Computed values

| crystal | space group | case | theory | remark | result |
|---|---|---|---|---|---|
| Ir3Fe2Ni2 | Cmcm | - | GAM | - | DOS near E<sub>F</sub> (about ±0.4 eV) 1.015 states/eV per atom; spin polarization near the Fermi level -12.80 %; largest single-site spin moment (m<sub>max</sub>) 2.957 μ_B |
| hexagonal zirconium ruthenium selenide (Zr<sub>6</sub>RuSe<sub>2</sub>) | P-62m, no. 189 | - | HSE06 | - | elastic tensor component C<sub>33</sub> 195.5 GPa; elastic tensor component C<sub>44</sub> 83.91 GPa; maximum zone-centre vibrational frequency of the computational cell 238.6 cm^-1; Hill-averaged Poisson ratio 0.280; speed of sound (longitudinal, polycrystalline) 5.388 km/s; transverse acoustic velocity v<sub>T</sub> in polycrystalline form 2.980 km/s |
| MgBi2F12 | P-1 | O substituting for F (site 4 of 6), 1 in 24 | HISS | - | computed largest gap near E<sub>F</sub> 4.663 eV; computed occupied-unoccupied gap 4.663 eV; total spin magnetic moment of the cell 1 μ_B; largest single-site spin moment (m<sub>max</sub>) 0.921 μ_B |
| tetragonal intermetallic ScTi<sub>2</sub>Pt<sub>9</sub> | P4/mmm, no. 123 | neutral interstitial H, 24-atom cell, from the pure elements | r²SCAN | - | defect formation enthalpy ΔH<sub>f</sub> 0.76 eV |
| orthorhombic Os<sub>3</sub>O<sub>6</sub>BrCl<sub>5</sub> | Fmm2, no. 42 | - | r²SCAN+D3(BJ) | - | ρ 5.304 g/cm3; average nearest-neighbour interatomic distance 2.053 Å; cell length a 5.240 Å; b-axis lattice constant 15.72 Å; c 14.04 Å; mean nearest-neighbor distance d<sub>NN</sub>(Cl) 2.329 Å |
| monoclinic titanium selenide (Ti<sub>5</sub>Se<sub>8</sub>) | C2/m, no. 12 | neutral vacancy on the Se sublattice (site 1 of 3), 26-atom cell, Se-rich | GGA-PBEsol | - | defect formation enthalpy ΔH<sub>f</sub> 3.39 eV |
| HgI2Cl | P1 | Te substituting for I (site 3 of 4), 1 in 16 | HSE06+D3(BJ) | doubtful: it includes the strain energy of another functional's geometry | ΔE<sub>sub</sub> 1.58 eV |
| rock-salt TiN | Fm-3m | Rh substituting for Ti, 1 in 16 | GGA-PBEsol | - | ΔE<sub>sub</sub> 6.00 eV |